According to MACE-MPA-0 (machine-learned potential), LaLuP2 [R-3m] has a C44 of 67.06 GPa, a polycrystalline Poisson's ratio ν (Hill average) of 0.228, a longitudinal sound velocity vl (polycrystalline) of 4.934 km s⁻¹, a polycrystalline transverse sound velocity of 2.929 km s⁻¹ and a θD from the mean sound velocity of 334.1 K.
At the GGA-PBEsol level, Al2As2InSb [Cm] (remark: without LO-TO splitting) shows a highest-frequency Γ mode without LO–TO splitting of 348 cm⁻¹.
At the r²SCAN level, CHf3N2Nb [Imm2] (uniaxial strain ε = -1% along [001]) shows a cell length a of 4.445 Å, a cell parameter along the b axis of 4.564 Å, a lattice constant c of 9.013 Å, a crystal density of 12.14 g cm⁻³, a ⟨dNN⟩ of 2.194 Å and a shortest center-to-vertex distance in the C coordination polyhedron of 2.227 Å.
According to MACE-MPA-0+D3(BJ) (machine-learned potential), GaInSeTe [P-6m2] has a mean atomic volume of 28.9 Å³ per atom.
According to EAM (force field), Cu3TaZr2 [P4/mmm] has a lowest optical phonon frequency at Γ (imaginary shown as negative) of 86.48 cm⁻¹.
According to r²SCAN, Al4Hf2Y [I4/mmm] (+1.6% biaxial strain in (001), no Poisson relaxation) (remark: doubtful: the average over energy may be far from the value at the Fermi level itself, and can even change the other way) has an electronic density of states near the Fermi level (within about 0.2 eV) of 0.706 states/eV per atom.
At the PET-OMAD-S+D3(BJ) (machine-learned potential) level, Li4Cl2IBr [I-4] shows a bulk elastic modulus of 24 GPa.
At the r²SCAN level, Mg3OSe2 [Immm] shows a mean atomic volume of 16.6 Å³ per atom.
According to r2SCAN+D3(BJ), Hf2PtS2Se4 [Cm] (+2% [001] uniaxial strain, lateral dimensions fixed) has a ⟨dNN⟩ of 2.516 Å, a shortest center-to-vertex distance in the Se coordination polyhedron of 2.517 Å and a d_max from Se to its first coordination shell of 2.719 Å.
According to PET-OMat-S (machine-learned potential), ordered In0.5Sc0.5N [P-3m1] has a lowest optical phonon frequency at Γ (imaginary shown as negative) of 108.1 cm⁻¹.
According to r²SCAN, O8Pb5Sn3 [I4mm] has a reflectance R at λ = 589 nm of 22.52 %, a refractive index at 589 nm of 2.805, an extinction coefficient κ (λ = 589 nm) of 0.046, a refractive index at 193 nm of 1.593 and an extinction coefficient κ (λ = 193 nm) of 1.278.
According to MACE-MPA-0 (machine-learned potential), CoCuRuTi3 [P4mm] has a mean atomic volume of 14.1 Å³ per atom.
According to r²SCAN, AsLiSSe [Cm] (-1% (100) biaxial strain) has a threshold energy for strong absorption (10 per micrometer) of 0.771 eV, a reflectance R at λ = 589 nm of 38.19 %, a refractive index at 589 nm of 2.868, an extinction coefficient κ (λ = 589 nm) of 1.897, a refractive index at 193 nm of 2.075 and an extinction coefficient κ (λ = 193 nm) of 1.408.
At the r2SCAN+rVV10 level, C8H12S4 [P-1] (under 0.5 GPa) shows an electron effective mass m* of 2.32 m_e.
According to HSE, As2Cs2Pt [Cmcm] has a calculated bandgap energy of 1.54 eV.
According to HSE, O4Rb3Rh [I4/mmm] has a net spin moment of 0.25 μ_B/atom.